r²SCAN predicts that monoclinic silver bismuth sulfide AgBiS2 (C2/c, No. 15) has an electron effective mass for density of states calculations of 1.3 m0, an effective density of states in the conduction band at room temperature of 3.7e+19 cm^-3, an E_CB2 − E_CB1 of 0.00 eV, a hole effective mass m_h* of 0.62 m0, a hole density-of-states effective mass of 1.4 m0 and a hole effective density of states (Nv) at room temperature of 4.1e+19 cm^-3. r²SCAN predicts that triclinic Cu3 O18 Se6 Tl2 (P-1, No. 2) has an electron effective mass for density of states calculations of 4.6 m0, an effective density of states in the conduction band at room temperature of 2.5e+20 cm^-3, an energy distance to the next-lowest conduction band with the same spin orientation of 0.00 eV, a hole effective mass m_h* of 21 m0, a hole density-of-states effective mass of 10 m0 and a hole effective density of states (Nv) at room temperature of 7.9e+20 cm^-3. r²SCAN predicts that Nb2Mn12P7 (P-6) has a maximum spin moment within an atomic sphere of 3.39 Bohr magnetons. r²SCAN+U gives monoclinic sodium tungsten fluoride Na2WF7 (C2/c, No. 15) a Θ_CW of -0.57 K.